1. rhombohedral ZrTi2VN4 (R-3m, No. 166), (11-20) surface plane, d_slab = 7.5 Å: MACE-MPA-0 (machine-learned potential) γ_surf 2.1 J m-2
2. monoclinic RbAgS3 (C2/c, No. 15), (001) surface plane, d_slab = 14.0 Å: HISS computed min. direct gap 3.049 eV
3. Pd9GaSn2 (P4/mmm): PET-MAD-S 1.6 (machine-learned potential) formation energy from the elements -0.5 eV/atom
4. monoclinic Sr3Al2Si2 (C2/m, No. 12), Cd_Al, 1 out of 10: r2SCAN density of states within about 0.4 eV of the Fermi energy 0.290 states/eV per atom
5. Ni3AgSn3 (Cm), (010) surface, 10.2 Å film: PBEsol density of states within about 0.2 eV of the Fermi energy 0.670 states/eV per atom
6. rhombohedral Y4PdCu2Zn (R-3m, No. 166): HSE06 density of states within about 0.2 eV of the Fermi energy 0.467 states/eV per atom
7. RaAs2O6 (P-31m), (10-11) surface, 10.4 Å film: PBEsol (remark: doubtful: the cell isn't fully relaxed) E_vac − E_CBM 3.8 eV
8. tetragonal CsKSe (P4/nmm, No. 129): r2SCAN average volume per atom 40 Å³/atom
9. orthorhombic Ta6Mo5Co (Immm, No. 71): MACE-MPA-0 (machine-learned potential) softest optical mode frequency at q = 0 (negative if unstable) 101.5 cm⁻¹
10. Ba2LaNbO6 (C2/m), Te substituting for Nb, 1 in 4: r2SCAN+D3(BJ)-ATM ΔE_sub 7.2 eV
11. cubic Mg6Si2N (Fm-3m, No. 225): PBEsol density of states within about 0.4 eV of the Fermi energy 0.351 states/eV per atom
12. trigonal Zr3RuZn2 (P-3m1, No. 164), neutral B_i, relative to the pure elements, supercell of 36 atoms: BLYP (remark: doubtful: it includes the strain energy of another functional's geometry) energy of formation 0.2 eV
13. CaMgIn (I4/mmm), Cd substituting for Mg, 1 in 10: OFR2 density of states within about 0.4 eV of the Fermi energy 0.597 states/eV per atom
14. monoclinic magnesium chromate (C2/m, No. 12): HSE06 computed maximum bandgap in the neighbourhood of the Fermi energy 3.936 eV, computed E_gap (HOMO-LUMO) 3.936 eV
15. tetragonal Sr2AgCu3P4 (P-4m2, No. 115), neutral Ag_P (site 1 of 3), relative to the pure elements, supercell of 30 atoms: HSE06 (remark: doubtful: it includes the strain energy of another functional's geometry) energy of formation 0.1 eV
16. orthorhombic In3GeO6 (Cmc21, No. 36), Al_In (5-fold site), 1 out of 12: rMS-RPBEl density of states within about 0.4 eV of the Fermi energy 0.108 states/eV per atom